DFT-PBE gives rhombohedral MgZn₃HfO₆ in #160 a ρ of 6.102 g/cm^3, a mean nearest-neighbour (NN) spacing of 2.023 Å, a unit cell dimension a of 3.376 Å and an average of the 7 shortest interatomic distances from the Hf site of 2.156 Å. DFT-r2SCAN predicts that trigonal Na₂PtSi₂ in #164 has a ρ of 3.447 g/cm^3, a mean nearest-neighbour (NN) spacing of 2.533 Å, a unit cell dimension a of 5.012 Å, a unit-cell parameter c of 6.582 Å and an average of the 6 shortest interatomic distances from the Na site of 3.101 Å. PBE+D3(BJ) gives Ga2TeSe in Cm a ρ of 5.267 g/cm^3, a mean nearest-neighbour (NN) spacing of 2.506 Å, a unit cell dimension a of 20.37 Å, a lattice parameter b of 3.936 Å, a unit-cell parameter c of 8.444 Å and a conventional unit cell angle β of 104.8 degrees. DFT-PBEsol predicts that tetragonal Ba₂PbSnO₆ in #123 has a ρ of 7.724 g/cm^3, a mean nearest-neighbour (NN) spacing of 2.254 Å, a unit cell dimension a of 4.213 Å, a unit-cell parameter c of 8.436 Å and an average of the 4 shortest interatomic distances from the Pb site of 2.107 Å. DFT-PBE predicts that monoclinic ordered Mg₀.₅Zn₀.₅O in #8 (ordered, space group Cm, 44% unlike pairs) has a ρ of 4.115 g/cm^3, a mean nearest-neighbour (NN) spacing of 1.990 Å, a unit cell dimension a of 11.92 Å, a lattice parameter b of 3.301 Å, a unit-cell parameter c of 7.719 Å and a conventional unit cell angle β of 104.0 degrees. DFT-PBEsol gives cubic NiSi₂ in #225 (uniaxial strain ∥ [001]: +1.2%) a ρ of 4.864 g/cm^3, a mean nearest-neighbour (NN) spacing of 2.335 Å, a min. Si–1NN distance of 2.335 Å, a longest Si–neighbour distance in the first coordination sphere of 2.335 Å and an average lateral strain of -0.499 %. Experimentally, unstrained NiSi2 (cubic, Fm-3m) has a density of 4.83 g/cm³ (298 K). DFT-r2SCAN predicts that rhombohedral Al₈C₅ in #166 has a ρ of 2.950 g/cm^3, a mean nearest-neighbour (NN) spacing of 2.034 Å, a unit cell dimension a of 6.098 Å, a unit-cell parameter c of 14.46 Å and an Al-site bond distance averaged over the first neighbor shell of 2.069 Å. DFT-r2SCAN gives tetragonal Al₂Pt in #123 a ρ of 7.903 g/cm^3, a mean nearest-neighbour (NN) spacing of 2.571 Å, a unit cell dimension a of 4.178 Å, a unit-cell parameter c of 2.997 Å and an average of the 8 shortest interatomic distances from the Pt site of 2.571 Å. Measurements on Al2Pt (Fm-3m) find a density of 7.963 g/cm³ (X-ray). DFT-PBE gives HfZr3Si3Ge in Pm a ρ of 7.061 g/cm^3, a mean nearest-neighbour (NN) spacing of 2.627 Å, a unit cell dimension a of 5.330 Å, a lattice parameter b of 3.827 Å, a unit-cell parameter c of 7.022 Å and a conventional unit cell angle β of 90.03 degrees. DFT-r2SCAN predicts that orthorhombic RuPd₂Co₃Si₃ in #38 has a ρ of 8.534 g/cm^3, a mean nearest-neighbour (NN) spacing of 2.336 Å, a unit cell dimension a of 3.665 Å, a lattice parameter b of 10.05 Å, a unit-cell parameter c of 6.073 Å and an average of the 12 shortest interatomic distances from the Co site of 2.584 Å. DFT-PBEsol gives orthorhombic NiAsSe in #71 a ρ of 6.662 g/cm^3, a mean nearest-neighbour (NN) spacing of 2.352 Å, a unit cell dimension a of 3.347 Å, a lattice parameter b of 7.136 Å, a unit-cell parameter c of 8.875 Å and an average of the 2 shortest interatomic distances from the Se site of 2.295 Å. Experimentally, NiAsSe (jolliffeite, Pa-3) has a density of 7.1 g/cm³ (calculated from X-ray cell). DFT-PBEsol predicts that Sn8Ge7C in F-43m has a ρ of 5.714 g/cm^3, a mean nearest-neighbour (NN) spacing of 2.514 Å, a unit cell dimension a of 11.96 Å and a Sn-site bond distance averaged over the first neighbor shell of 2.546 Å.